| Crystal | Space group | Case | Theory | Remark | Result |
|---|---|---|---|---|---|
| hydroxylated monoclinic HfO2(-111) surface (2.3 terminal OH/nm², 2.3 bridging OH/nm²) | - | C atom (bonded to O, and to Hf of the surface) of intact adsorbed CO, coverage 0.76 × 10¹⁴ cm⁻² | HSE06 ΔSCF on r2SCAN+rVV10 geometries | not checked against measurements; less sure, as electrons probably drifted into a level that the hole pulls down | core-level C 1s binding-energy shift (relative to C bonded to O in gaseous CO) -2.20 eV |
| gallium(III) nitride (GaN) | - | F interstitial, charge +1, C1 symmetry, local vibrational mode: the highest of 2, mainly a stretch of N-F | RPBE at r2SCAN's lattice | may lie within the host's longitudinal optical band | harmonic wavenumber 740 cm-1 |
| reaction Ti(N(CH3)2)2Cl2* → Ti(N(CH3)2)2Cl* + Cl* on N/Ti-terminated TiN(100) | - | - | rev-vdW-DF2 | this method puts whole depositions too far uphill | reaction energy (each species adsorbed separately) 0.94 eV |
| amorphous In-Ga mixed oxide with a molar In-to-Ga ratio of 2:1 | - | In atom (bonded to 6 O; to 7 O without the defect; 2.63 Å from the defect) at an O vacancy holding two H (charge +2; as one H on metal and a hydroxyl; the missing O was bonded to 4 In; nearest metals In at 2.1 Å, In at 2.2 Å, In at 2.3 Å, In at 2.6 Å and In at 3.6 Å) | LAK on r2SCAN geometries | such values missed their lab check, which had only other elements; a learned potential made the glass | quadrupole coupling C_Q of ¹¹⁵In -240 MHz |
| wurtzite GaN alloyed with Ca and Ti at 16.7% and 16.7% of the cation sites, respectively | - | zero stress, one Ga32Ca8Ti8N48 special quasirandom structure (SQS), single-domain | HSE06 | not checked against measurements | piezoelectric constant e33 1.00 C/m²; piezoelectric constant e31 -0.46 C/m²; piezoelectric constant e15 -0.24 C/m²; piezoelectric constant e31,f of a clamped film -0.90 C/m² |
| nitrided SiO2/Si(001) | - | O atom (bonded to 2 Si at 1.61 to 1.64 Å with an angle of 149°; 2.0 Å from the defect's centre; 0.3 Å into the amorphous SiO2 from the interface) at a regular Si-Si bond with added 2 H (charge 0; 1.3 Å into the Si from the interface) in a stack | r2SCAN ΔSCF on HSE06 geometries | atoms' shifts narrowly missed their lab check; one small model of the interface | core-level O 1s binding-energy shift (relative to the same atom without the defect) 0.18 eV |
| Si–O bond cleavage in Si(OH)3-OSiH3 (a cluster model of SiO2) by aqueous F⁻ in the presence of NH4⁺ | - | with 3 extra water molecules treated explicitly, 1 mol L⁻¹ preassembled etchant, via an associative pathway | ωB97M-V/SMD//B3LYP-D4 | this method missed its lab check | Gibbs energy barrier at 25 °C (largest rise from the reactants or any minimum reached first) 59.9 kJ/mol; log10 of the Eyring rate per bond in s⁻¹ (25 °C, 1 mol/L of preassociated etchant) 2.3 |
| interstitially incorporated N2 molecule in amorphous indium-zinc oxide (In:Zn molar ratio of 1:2) | - | at a site beside a void where it rests at charge 0 as an N2 molecule, with N bonded to Zn at 2.07 Å, and N bonded to In at 2.62 Å, Fermi level at the conduction band minimum, against N2 gas | DD-PBE0 | a learned potential made the glass; not checked against measurements; without dispersion; one site in one model | formation energy (charge 0) 1.46 eV |
| lone sodium atom on a free-standing one-layer 1H-WSe2 membrane with a small pore of two neighbouring missing Se columns | - | - | r2SCAN+rVV10 | not checked against measurements; leaving the opening costs more | barrier to pass through the sheet from where it lands 1.31 eV |
| the fcc Rh(111) / 4 atomic planes of CsCl-type RuAl(110) / fcc Rh(111) junction | - | listed from the bottom up, matched at 10:5:10 surface cells, strained by up to 3.2%, close-packed rows parallel, the two leads aligned | r2SCAN + Landauer transport | this method missed its lab check on sharp joins of pure metals; an idealized interface; it has moments that may be an artifact | specific resistance 1.82 fΩ m²; mean electron reflection probability 80.0 %; Landauer conductance per area 0.4408 ×10¹⁵ S/m² |
| amorphous InGaZnO4 quenched at 270 K/ps | - | Zn atom (bonded to 4 O at 1.99 to 2.05 Å), defect-free, melt-quenched sample 4 | HSE06 on r2SCAN geometries | such values missed their lab check; a learned potential made the glass | quadrupole coupling C_Q of ⁶⁷Zn 23.0 MHz |
| β-silicon carbide | - | Ca at the C position, q = +3, S = 1/2, Ca relaxed off-site, no electron-phonon scattering, defect density 1e20 cm⁻³ | r2SCAN + T-matrix and Boltzmann transport | this method missed its lab check on dopants that give free carriers; the defect's scattering is probably a little low; leaves out scattering by the defect's spin or reorientation | mean phonon-defect scattering rate from the force-constant change alone (2 THz) 0.63 ns⁻¹; mean phonon-defect scattering rate from the force-constant change alone (3 THz) 6.2 ns⁻¹; mean phonon-defect scattering rate from the force-constant change alone (4 THz) 190 ns⁻¹; mean phonon-defect scattering rate from the force-constant change alone (6 THz) 130 ns⁻¹; mean phonon-defect scattering rate from the force-constant change alone (8 THz) 210 ns⁻¹; mean phonon-defect scattering rate from the force-constant change alone (12 THz) 180 ns⁻¹ |
| (112) facet of tetragonal MoSi2, Si-terminated, with adsorbed (CH3)3CN | - | surface cell area 1.65 nm² | rev-vdW-DF2 | the surface itself rearranges; at best metastable in rev-vdW-DF2; a forced packing, past saturation | work function (4.8 per nm²) 4.04 eV; mean Bader charge per adsorbate (4.8 per nm²) -1.33 e |
| cubic LuTl3 | Pm-3m, no. 221 | crystal structure from r2SCAN | LAK | - | product ρλ of resistivity and mean free path (constant mean free path) 10.7 ×10⁻¹⁶ Ω m² |
| electron-attachment-induced OH loss from gas-phase SnCl(OH)3 giving SnCl(OH)2⁻ | - | - | CCSD(T)//ωB97X-D3(BJ) | not checked against measurements | thermochemical threshold energy at 0 K 0.32 eV |
| gas-phase reaction Hf(CH3)2Cp2 + SiH3NHSiH3 → Hf(N(SiH3)2)(CH3)Cp2 + CH4 | - | second reactant: a molecular model of an imide bridge; surface modeled: silicon nitride | ωB97X-D3(BJ) | - | reaction entropy at 298 K and 1 bar -55.6 J/(mol K); zero-point contribution to the reaction enthalpy 3.3 kJ/mol |
| gas-phase dissociative electron attachment e⁻ + InMe(acac) → InMe⁻ + acac | - | acac: acetylacetonato | ωB97M-V//ωB97X-D3(BJ) | not checked against measurements | thermochemical threshold energy at 0 K 2.27 eV |
| Ir cluster (n = 4) deposited on α-cristobalite SiO2(101) with 4.9 Q³ (single) silanols per nm² | - | - | r2SCAN+rVV10 | this method missed its lab check; reactions weren't searched for, so a lower one may exist | energy of a form that breaks surface bonds, relative to the lowest intact form -0.48 eV |
| the aqueous conversion of [HfF(OH)4(H2O)]⁻ (octahedral, singlet) to [HfF(OH)4]⁻ (trigonal bipyramidal, singlet) | - | balanced by liquid water | PBE0-D3(BJ)/SMD//B3LYP-D4 with no outer waters | not checked against measurements | standard Gibbs energy change at 25 °C 1.9 kJ/mol |
| O at the Σ9 (114)[1-10] symmetric tilt grain boundary in fcc Cu | - | 0.92 solute atoms per nm² | r²SCAN | this method missed its lab check; a lower structure may exist | segregation energy from its most stable site in bulk Cu (negative if bound) (most stable site) -0.69 eV |
| 3-layer stack of GaS in AbbA CaaC AbbA stacking | - | stacking order: bottom → top, anions: uppercase | LDA | not checked against measurements | spacing between the facing atomic planes of layers 1 and 2 (from the bottom) 3.016 Å; spacing between the facing atomic planes of layers 2 and 3 (from the bottom) 3.016 Å |
| 2H-WSe2 | P63/mmc | P on Se's site next to interstitial H, 2H polytype, at the measured lattice, charge 0, C3v symmetry, local vibrational mode: the 4th highest of 4, 2-fold degenerate | r²SCAN | - | isotope shift of the harmonic wavenumber (D in place of the defect's H) -15.8 cm-1; harmonic H/D wavenumber ratio (D in place of the defect's H) 1.043 |
| reaction Ni(tmeda)* → Ni* + tmeda* on Ni(111) | - | tmeda: tetramethylethylenediamine | optB88-vdW//rev-vdW-DF2 | this method puts whole depositions too far uphill | reaction energy (each species adsorbed separately) 0.95 eV |
| amorphous Si3N4 with 4.3 NH2 and 4.3 NH per 100 Å² of surface | - | HfCl4 adsorbed on a full inhibitor layer of dichlorodimethylsilane (bound by SiMe2Cl2 + H* → SiC2H6Cl* + HCl; 2.6 per nm²), less one molecule per cell,, 1.16 nm² supercell | transition-state theory on r2SCAN+rVV10 | not checked against measurements; one patch of a glass that a learned potential made; the slab has a lower form; with estimated vibrations | Arrhenius activation energy of molecular desorption (250 °C) 1.68 eV; log10 of the prefactor of molecular desorption in s⁻¹ (250 °C) 18.8; log10 of the rate constant of molecular desorption in s⁻¹ (150 °C) -1.2; log10 of the rate constant of molecular desorption in s⁻¹ (250 °C) 2.6; log10 of the rate constant of molecular desorption in s⁻¹ (350 °C) 5.2 |
| wurtzite GaN with Sr on 8.33% of the cation sites and Ti on 8.33% of the cation sites | - | stress-free, one quasi-random Ga40Sr4Ti4N48 cell | r²SCAN | not checked against measurements | electromechanical coupling kt² 1.7 % |
| otherwise H-passivated Si(111) surface | - | reaction PH3(g) → PH2* + H* (dissociative adsorption) at two neighbouring top atoms (bare Si and bare Si), 1.15 nm² surface cell | rev-vdW-DF2//r2SCAN+rVV10 | r2SCAN+rVV10 missed its lab check on barriers | activation barrier (from the adsorbed state) 0.10 eV; transition-state energy (relative to the separated reactants) -1.04 eV; reverse barrier 1.58 eV |
| a single Zr adatom on Co(0001) | - | - | RPBE | the same calculation in r2SCAN+rVV10 missed its lab check on metal adatoms | adsorption energy from the free atom (negative if bound) -5.683 eV |
| hydrogenated amorphous silicon nitride (SiN:H) with 20% H (modelled as Si44N62H26) | - | reaction Si-N + H2O → Si-OH + H-N of one molecule with one Si-N bond, mean over 3 typical bonds | r2SCAN+rVV10 | this method missed its lab check on reaction energies; the glass is a bond-switching model; many such bonds gave no path; at some sites the attacked bond doesn't fully break; at some sites it includes a lasting rearrangement of the glass | reaction energy (from the free gas and the empty glass, negative if favourable) 1.20 eV |
| thermal ALD of Mo on Mo(110) from Mo(C6H6)2, then HCOOH | - | doses: 10 Pa for 2 s then 100 Pa for 10 s, with 5 s purges | a mean-field microkinetic model on optB88-vdW//rev-vdW-DF2 (worse than guessing on published processes) | this model missed its lab check; the model has no sink for the precursor's carbon, so any that stays limits growth; saturation is unsure, as dense layers rebuild the surface; no growth of Mo, with solid C favoured; that may be false, as this functional puts deposition too far uphill; a gap in growth may be false, as a full layer can jam in the model | net Mo growth per cycle (300 °C) 0.00 atoms/nm² |
| outward migration of carbon at Ir(111) | - | 1.7 C atoms/nm², from the most stable subsurface site within 2.15 Å of the surface to the most stable surface site | rev-vdW-DF2 | - | overall barrier (without zero-point energy) 0.41 eV; zero-point correction to the barrier -0.01 eV; rate prefactor (300 °C) 7e+12 s⁻¹ |
| wurtzite GaN with Ca on 16.7% of the cation sites and Ge on 16.7% of the cation sites | - | stress-free, one quasi-random Ga32Ca8Ge8N48 cell | r²SCAN | the same calculation in r2SCAN+rVV10 missed its lab check | optical permittivity perpendicular to c 5.62; optical permittivity along c 5.72 |
| Si-terminated fluorite CoSi2(100) with a flat, clean surface | - | smallest surface unit cell | r²SCAN | not checked against measurements; the bare face reconstructs in a wider cell | fraction of electrons reflected into another band 0.09 |